Computed values

| Formula | Symmetry | Case | Functional | Remark | Result |
|---|---|---|---|---|---|
| hexagonal NaSm3GeS7 | P63 | - | DFT-r2SCAN | - | phonon free energy at 50 K 37 meV atom⁻¹; phonon free energy at 100 K 34 meV atom⁻¹; phonon free energy at 200 K 18 meV atom⁻¹; phonon free energy at 298 K -9 meV atom⁻¹; phonon free energy at 600 K -131 meV atom⁻¹; phonon free energy at 1000 K -353 meV atom⁻¹ |
| orthorhombic Sr3FeN3 | Cmcm | evaluated at temperature T = 600 K | DFT-r2SCAN | - | κph ∥ a 1.8 W/m·K; κL along b 2.0 W/m·K; lattice thermal conductivity along [001] 2.4 W/m·K |
| orthorhombic ZnGaAlO4 | Imma | p-type carriers | HSE06 with spin–orbit coupling | - | absolute Seebeck coefficient S(T = 300 K) at doping level N = 1e+18 cm⁻³ 758 μV/K; absolute Seebeck coefficient S(T = 300 K) at doping level N = 1e+19 cm⁻³ 560 μV/K; absolute Seebeck coefficient S(T = 300 K) at doping level N = 1e+20 cm⁻³ 366 μV/K; absolute Seebeck coefficient S(T = 300 K) at doping level N = 1e+21 cm⁻³ 192 μV/K |
| triclinic ZnAl2TeSe3 | P1 | - | r2SCAN and r2SCAN+rVV10 | - | max. polar LO freq. 388 cm^-1 |
| orthorhombic Ca2ZnAsP | Cmc21 | - | DFT-r2SCAN | signs depend on the cell's orientation | d33 coefficient for second-harmonic generation -17.9 pm/V; d31 coefficient for second-harmonic generation 5.35 pm/V; d32 coefficient for second-harmonic generation -4.29 pm/V |
| PdF2 | P21/c | - | r2SCAN+rVV10 | without LO-TO splitting | top zone-centre optical mode 525 cm^-1 |
| trigonal Pb3Mn3(TeO6)(PO4)2 | P321 | - | r2SCAN+U | has imaginary modes | frequency of the most unstable phonon mode -14 cm^-1; ω_max 1105 cm^-1; zone-center wavenumber νLO of the highest longitudinal mode 1095 cm^-1 |
| rock-salt ScP | - | - | r2SCAN with spin–orbit coupling | The undoped crystal's own electrons and holes change the coefficient by 10 μV/K or more up to 10²¹ per cm³ at 300 K, up to 10²¹ at 600 K and up to 10²¹ at 900 K, and the second set's often at heavier doping and lower temperature too. Those values, of which some even have their sign reversed, hang on the overlap, and on giving electrons and holes the same relaxation time. r2SCAN can close a real gap. HSE06 gives these bands no gap | 300 K thermoelectric power (TEP) without doping -4 μV/K; 600 K thermoelectric power (TEP) without doping -8 μV/K; 900 K thermoelectric power (TEP) without doping -11 μV/K |